DFT results

According to r²SCAN, rhombohedral titanium chromium carbide (TiCrC2) (#166) has a smallest cell that fits diamond(001) within 2% of 76 Å² and a strain at the best simple match to diamond(001) of 9.0 %.